| crystal | space group | system | functional | remark | result | measured |
|---|---|---|---|---|---|---|
| B1 yttrium nitride | - | - | r2SCAN+rVV10 | - | conduction-band density of states effective mass 0.63 mₑ; smallest principal value of the conduction-band effective mass tensor 0.22 mₑ; heaviest principal electron mass 0.22 mₑ; splitting between the lowest and next conduction bands at the conduction band minimum 5.00 eV; hole DOS mass 1.28 mₑ; smallest principal effective mass of holes 0.50 mₑ | - |
| Na$_{2}$Sr$_{2}$PbO$_{5}$ (sodium strontium lead oxide) | P-1, #2 | - | hybrid DFT (HSE06) | - | calculated direct band gap 2.83 eV | - |
| NbSbO$_{4}$ | Pna2$_{1}$, #33 | - | DFT (r2SCAN) | - | density 5.67 g/cm³; decomposition energy ΔE$_{d}$ (compound minus competing phases) -32 meV per atom; cohesive energy per atom 5.69 eV per atom | density 5.68 g/cm³ (stibiocolumbite, calculated from unit cell, X-ray) |
| SrWN3 | P1 | - | DFT (PBEsol) | - | density 7.40 g/cm³ | - |
| Zr$_{5}$AlSb$_{3}$ (zirconium aluminum antimonide) | P6$_{3}$/mcm, #193 | - | DFT (r2SCAN) | - | E$_{f}$ -0.80 eV per atom | - |
| Cd$_{2}$CaTeO$_{6}$ | P2$_{1}$/c, #14 | - | r2SCAN, averaged at 300 K | - | average hole effective mass 8.04 mₑ | - |
| Tc2Pd4N | R-3m | - | DFT (r2SCAN) | - | mean atomic volume 13.3 Å³/atom | - |
| RuPdAs$_{2}$Se$_{2}$ | P2$_{1}$/c, #14 | - | r2SCAN+rVV10 | - | E$_{f}$ -0.41 eV per atom | - |
| Ti$_{2}$InSi$_{2}$N$_{5}$ | R-3m, #166 | - | r2SCAN+rVV10 | - | E$_{f}$ -1.33 eV per atom | - |
| AsTeI | P3m1, #156 | - | r2SCAN+rVV10 | - | hole effective mass in the heaviest direction 0.95 mₑ; energy separation between the highest and second-highest valence bands at the VBM k-point 0.73 eV; minimum interband spacing to the next-higher band over near-edge electron states 0.32 eV; minimum splitting between the top two valence bands near the VBM 0.60 eV | - |
| Li$_{2}$HF | Pmc2$_{1}$, #26 | - | DFT (r2SCAN) | without LO-TO splitting | highest-frequency Γ mode without LO–TO splitting 1039 cm⁻¹ | - |
| cesium uranate | I4/mmm, #139 | temperature: 300 | Boltzmann equation in PET-OMat, on a structure that the potential relaxed and DFT didn't | - | Tr(κ$_{L}$)/3 at 300 K (BTE, ML interatomic potential) 3.11 W/m-K; lattice contribution to the thermal conductivity at 300 K, maximum over all directions (Boltzmann transport, machine-learnt potential) 4.24 W/m-K; lattice thermal conductivity along the least conductive direction at 300 K (BTE, machine-learned potential) 0.83 W/m-K; κ$_{ph}$ anisotropy ratio (max/min, 300 K, MLFF + BTE) 5.11; isotropic average of κ$_{l}$ at 300 K in the absence of isotopic disorder (MLFF-based Boltzmann transport calculation) 3.12 W/m-K; mean frequency-normalised phonon linewidth at 300 K from MLIP-based Boltzmann transport 3.3 % | - |
| Zn$_{2}$NH$_{2}$F$_{3}$ | Pc, #7 | - | DD-r2SCANH with spin-orbit coupling | - | calculated band-gap energy 7.63 eV | - |
| Y$_{2}$InSi$_{2}$ (yttrium indium silicide) | P4/mbm, #127 | - | DFT (r2SCAN) | - | solar absorptance of a flat surface 46 %; LSPR quality factor −ε′/ε″ (λ = 633 nm) 0.00; reflectance R at λ = 633 nm 54 %; daylight transmission through a film of thickness 10 nm 21 % | - |
| wolframite-type MgWO4 | P2/c | - | r2SCAN+U | - | density 6.89 g/cm³; decomposition energy ΔE$_{d}$ (compound minus competing phases) -100 meV per atom | density 6841 kg/m³ |
| M'-type dysprosium tantalate | - | - | DFT (r2SCAN) | - | density 9.24 g/cm³; decomposition energy ΔE$_{d}$ (compound minus competing phases) -71 meV per atom | - |